First-principles data

near-interface oxygen vacancy in a-HfO2/a-InGa3Zn2O8, 0.9 Å from interface 2 in a-HfO2, coordinated by 2 Hf and 1 Zn
functional: r2SCAN meta-GGA
remark: one site in one model; shallow levels aren't counted; a lower structure may be missing
thermodynamically stable charge state for all Fermi levels in the gap of amorphous InGa3Zn2O8: 2 e